Crystal & Space group & System & Method & Remark & Result \\
\hline
excess Sc atom in non-crystalline Si3N4 & - & total cell charge 0, mean over cells of the lowest-energy site & r²SCAN & this method missed its lab check; a learned potential made the glass; the guest binds to a flaw of the glass in some cells; charge or spin leaves the guest in some cells & nearest-neighbor distance of Sc 2.11 Å \\
excess Sc atom in non-crystalline Al2O3 & - & total cell charge +2, mean over cells of the lowest-energy site & r²SCAN & this method missed its lab check; a learned potential made the glass; an electronic state is unsure; charge or spin leaves the guest in some cells & nearest-neighbor distance of Sc 2.02 Å \\
Rh & Fm-3m & Sc_Rh at the 1/2⟨110⟩ edge dislocation, Burgers vector b = 1/2⟨110⟩, ξ = ⟨112⟩, glide on (111), linear defect density of 1 per 9.3 Å & PBEsol & - & shortest bond length of Sc at the dislocation core 2.6 Å; Löwdin charge on Sc at the dislocation core 0.34 e; distance of the lowest-energy site from the dislocation core centre 3.0 Å; ΔV/V (Voronoi) of its most favorable site in the clean core 6.7 % \\